DFT results

Calculations on BaPd$_{2}$PGe (P4mm, no. 99) with rVV10 yield a N(E) within ~0.2 eV of E$_{F}$ of 0.421 states/eV per atom. With GFN1-xTB (tight binding), we obtain for SnSi$_{2}$Ge$_{3}$ (C222, no. 21) a volume of 24.4 A^3/atom. Calculations on nickeline (NiAs) (P63/mmc) with RPBE+SOC yield a N(E) within ~0.2 eV of E$_{F}$ of 0.590 states/eV per atom. With GGA-PBEsol, we obtain for ordered Zr$_{0.5}$Ti$_{0.5}$O$_{2}$ (Pmma, no. 51) ((001) biaxial strain, ε = -4.5%) a volume of 12.4 A^3/atom. Calculations on Al$_{2}$GaN$_{3}$ (I4/mmm, no. 139) with PET-OMat-S (machine-learned potential) yield a volume of 8.9 A^3/atom. Calculations on CsRbI8 (Pc) (+1% biaxial strain in the (001) plane) with HSE06@PBE yield a calculated minimum direct energy gap of 2.655 eV. With GGA-PBE, we obtain for ordered Ge$_{0.125}$Si$_{0.875}$ (I$\bar{4}$2m, no. 121) (lattice fixed to that of SnSi$_{7}$) a bulk elastic modulus of 65 GPa. Calculations on a 2D sheet of SnO (biaxial in-plane strain ε = -0.5%) with GGA-PBE yield a strain-induced change in total energy of 0.216 meV atom⁻¹ and a mean in-plane stress (σ$_{xx}$ + σ$_{yy}$)/2 (negative in compression) of -0.220 N/m. With rVV10, we obtain for ordered Sn$_{0.25}$Ge$_{0.75}$S$_{0.5}$Se$_{0.5}$ (Pm, no. 6) (+2.4% equibiaxial strain in (001), other strain components zero) a mean nearest-neighbour distance of 2.545 Å, a distance from tin to the closest atom in its first coordination shell of 2.708 Å and a d$_{max}$ from Sn to its first coordination shell of 2.843 Å. With MACE-MPA-0 (machine-learned potential), we obtain for ordered Hf$_{0.5}$Zr$_{1.5}$RuN$_{3}$ (P$\bar{3}$m1, no. 164) (remark: without LO-TO splitting) a highest Γ-point phonon frequency of 431 cm⁻¹. With GGA-PBE, we obtain for RuCoNi$_{2}$ (C2/m, no. 12) a volume of 11.5 A^3/atom. Calculations on ReMo$_{3}$S$_{8}$ (P$\bar{6}$m2, no. 187) with PBE+D3(BJ) yield a heat of formation of -0.86 eV atom⁻¹. With PET-OMat-S (machine-learned potential), we obtain for AuAsO2 (R-3m) (remark: without LO-TO splitting) a highest Γ-point phonon frequency of 545 cm⁻¹. With PW91, we obtain for ZrVSe$_{4}$ (Pc, no. 7) ((001) biaxial strain, ε = +0.8%) a magnetization M of 0.18 Bohr magnetons per atom. With WC, we obtain for FeSi-type CoSi ((001) biaxial strain, ε = -1.5%) (remark: doubtful) a mean biaxial stress (tension positive) of -6.844 GPa. With GGA-PBE, we obtain for rhombohedral BaSnF6 (R-3) (biaxial ε_∥ = +1.5%, (0001) plane) (remark: doubtful: the cell may not be fully relaxed) a m$_{e}$* of 0.64 m0. With GGA-PBEsol, we obtain for Zr$_{6}$BSnSi (P$\bar{6}$2c, no. 190) a heat of formation of -0.58 eV atom⁻¹. With MACE-MPA-0 (machine-learned potential), we obtain for TaW$_{2}$ (Fmmm, no. 69) ((001) biaxial strain, ε = -2.4%) a strain-induced change in total energy of 31.33 meV atom⁻¹ and a mean biaxial stress (tension positive) of -12.89 GPa. With GGA-PBEsol, we obtain for Fe2GaN (P21) (+1% biaxial strain in the (010) plane) a calculated band gap E$_{g}$ of 0.00 eV. With PBE+D3(BJ), we obtain for W2Mo2SeTe7 (Pm) (-1% biaxial strain in the (001) plane) a cell parameter a of 6.212 Å, a cell parameter along the b axis of 3.412 Å, a length of lattice vector c of 13.64 Å, a D$_{calc}$ of 8.837 g/cm^3, a mean nearest-neighbour distance of 2.687 Å and a distance from molybdenum to the closest atom in its first coordination shell of 2.526 Å. With GGA-PBE, we obtain for a 2D sheet of VSe$_{2}$ (remark: doubtful) a largest local magnetic moment (spin contribution) of 0.762 μB. With GGA-PBE, we obtain for Ga$_{2}$NP (P3m1, no. 156) a heat of formation of -0.17 eV atom⁻¹. Calculations on ordered RbTa$_{0.5}$Nb$_{0.5}$O$_{3}$ (P4/mmm, no. 123) with GGA-PBE yield a calculated band gap E$_{g}$ of 1.49 eV. With GGA-PBEsol, we obtain for ordered CdSe$_{0.75}$S$_{0.25}$ (Pm$\bar{3}$m, no. 221) ((001) biaxial strain, ε = +1%) a strain-induced change in total energy of 1.641 meV atom⁻¹ and a mean biaxial stress (tension positive) of 1.333 GPa. Calculations on ordered MgGe$_{0.5}$Si$_{0.5}$N$_{2}$ (P2$_{1}$, no. 4) with GLLB-SC yield a m$_{e}$* of 0.34 m0. With rev-vdW-DF2, we obtain for Sn$_{4}$C$_{3}$Ge (R3m, no. 160) a cell parameter a of 3.719 Å, a length of lattice vector c of 38.14 Å, a D$_{calc}$ of 6.364 g/cm^3, a mean nearest-neighbour distance of 2.257 Å, a distance from tin to the closest atom in its first coordination shell of 2.201 Å and a d$_{max}$ from Sn to its first coordination shell of 2.255 Å. Calculations on SiC (R-3m) with rev-vdW-DF2 yield a calculated band gap E$_{g}$ of 0.00 eV. When SiC (hexagonal, P63mc) is measured, the band gap is 3.26 eV. Calculations on ZrWGe2 (P-6m2) with r²SCAN yield a volume of 18.5 A^3/atom. With MACE-MPA-0 (machine-learned potential), we obtain for CuIn$_{2}$Al$_{3}$O$_{8}$ (Cm, no. 8) a volume of 11.4 A^3/atom. With GGA-PBE, we obtain for SrSnO3 (P4/mbm) (-2.25% biaxial strain in the (001) plane) a cell parameter a of 5.615 Å, a length of lattice vector c of 4.252 Å, a D$_{calc}$ of 6.300 g/cm^3, a mean nearest-neighbour distance of 2.172 Å, a distance from strontium to the closest atom in its first coordination shell of 2.602 Å and a d$_{max}$ from Sr to its first coordination shell of 2.808 Å. Experiment gives unstrained SrSnO3 (perovskite, Pnma) a density of 6.434 g/cm³ (from unit-cell volume). Calculations on ordered GeS$_{0.25}$Se$_{0.25}$Te$_{0.5}$ (C2/m, no. 12) with LDA (remark: doubtful: the gap is so narrow that the bands may be crossed or inverted) yield a calculated band gap E$_{g}$ of 0.06 eV. With SevenNet-l3i5+D3(BJ) (machine-learned potential), we obtain for MgSnO$_{2}$ (Imma, no. 74) (uniaxially strained by +0.5% along [010]) a volume of 16.7 A^3/atom.